Computed values

| Compound | Functional | Valence offset (film less substrate) [eV] | Conduction offset (film less substrate) [eV] |
|---|---|---|---|
| cubic KZnF3(100)/tetragonal BaHfN2(001) heterojunction, coincidence cell 2 | r2SCAN+rVV10 with HSE06 band edges | -3.76 | 0.474 |
| rhombohedral InF3(0001)/hexagonal MoTe2(0001) heterojunction | r2SCAN+rVV10 with HSE06 band edges | -4.33 | 0.903 |